DFT results

According to r²SCAN, MoSi$_2$W$_3$ (space group Fmm2, orthorhombic) (+2% uniaxial strain along [100], other dimensions held) has a ⟨d$_{NN}$⟩ of 2.540 angstrom, a shortest W nearest-neighbour distance of 2.559 angstrom and a longest W bond length in the first coordination shell of 3.179 angstrom.

At the r²SCAN level, AlAs$_2$Ti$_5$Zr (space group Amm2, orthorhombic) (on the lattice of Hf5ZrAlAs2) shows a ⟨d$_{NN}$⟩ of 2.737 angstrom and a first-shell ⟨d⟩ at the Ti site of 3.052 angstrom.

According to GGA-PBEsol, CoNiPt$_4$ (space group P4/nmm, tetragonal) (+1.5% shear strain between [110] and [001]) has a ⟨d$_{NN}$⟩ of 2.580 angstrom, a shortest Pt nearest-neighbour distance of 2.573 angstrom and a longest Pt bond length in the first coordination shell of 2.864 angstrom.

According to GGA-PBEsol, L10 NiMn (space group P4/mmm) (on the lattice of RuMn) has a ⟨d$_{NN}$⟩ of 2.574 angstrom and a mean distance between the nickel site and the 12 closest atoms of 2.586 angstrom.

At the r²SCAN level, Co3Si (space group P63/mmc) (+3% uniaxial strain along [1-100], other dimensions held) shows a ⟨d$_{NN}$⟩ of 2.423 angstrom, a shortest Co nearest-neighbour distance of 2.422 angstrom and a longest Co bond length in the first coordination shell of 2.509 angstrom.

At the r²SCAN level, RuCu3Ga5 (space group I-4m2) (on the lattice of RuCu3Al5) shows a ⟨d$_{NN}$⟩ of 2.414 angstrom and a first-shell ⟨d⟩ at the Ga site of 2.681 angstrom.

At the GGA-PBEsol level, Co$_2$Ta (space group Fd$\bar{3}$m, cubic) (+1.5% biaxial strain in the (001) plane, other dimensions held) shows a ⟨d$_{NN}$⟩ of 2.498 angstrom, a shortest Co nearest-neighbour distance of 2.366 angstrom and a longest Co bond length in the first coordination shell of 2.384 angstrom.

According to HSE, Rb2BaCd2S4 (space group C2/m) (on the lattice of Cs2BaCd2S4) has a ⟨d$_{NN}$⟩ of 2.817 angstrom and a mean distance between the rubidium site and the 14 closest atoms of 3.946 angstrom.

According to r²SCAN, beta-AgAlO$_2$ (+1.5% uniaxial strain along [010], other dimensions held) has a ⟨d$_{NN}$⟩ of 1.916 angstrom, a shortest Al nearest-neighbour distance of 1.761 angstrom and a longest Al bond length in the first coordination shell of 1.769 angstrom.

According to r²SCAN, IrRh3Pt12 (space group Imm2) (on the lattice of IrRh3Al12) has a ⟨d$_{NN}$⟩ of 2.505 angstrom and a first-shell ⟨d⟩ at the Pt site of 2.717 angstrom.

At the HSE level, GeO$_{10}$Sc$_4$Si (space group I$\bar{4}$m2, tetragonal) (+4.5% shear strain between [110] and [001]) shows a ⟨d$_{NN}$⟩ of 1.837 angstrom, a shortest Si nearest-neighbour distance of 1.639 angstrom and a longest Si bond length in the first coordination shell of 1.646 angstrom.

According to r²SCAN, Ga$_3$Sc$_5$ (space group P6$_3$/mcm, hexagonal) (on the lattice of Sc5Pb3) has a ⟨d$_{NN}$⟩ of 2.940 angstrom and a mean distance between the gallium site and the 11 closest atoms of 3.175 angstrom.

According to GGA-PBEsol, CoRh$_2$Se$_4$ (space group C2/m, monoclinic) (+5.4% shear strain between [001] and [010]) has a ⟨d$_{NN}$⟩ of 2.413 angstrom, a shortest Rh nearest-neighbour distance of 2.417 angstrom and a longest Rh bond length in the first coordination shell of 2.739 angstrom.

According to r²SCAN+rVV10, Pt$_2$Se$_{10}$Sn$_2$Ti (space group P3m1, trigonal) (+2.4% uniaxial strain along [1-100], other dimensions held) has a ⟨d$_{NN}$⟩ of 2.608 angstrom, a shortest Sn nearest-neighbour distance of 2.695 angstrom and a longest Sn bond length in the first coordination shell of 2.728 angstrom.

At the GGA-PBEsol level, GaO$_4$V (space group P1, triclinic) (on the lattice of GaNbO4) shows a ⟨d$_{NN}$⟩ of 1.763 angstrom and a first-shell ⟨d⟩ at the V site of 1.978 angstrom.

According to r²SCAN, Cr (space group Im$\bar{3}$m, cubic) (+6.75% shear strain between [001] and [110]) has a ⟨d$_{NN}$⟩ of 2.365 angstrom, a shortest Cr nearest-neighbour distance of 2.365 angstrom and a longest Cr bond length in the first coordination shell of 2.520 angstrom.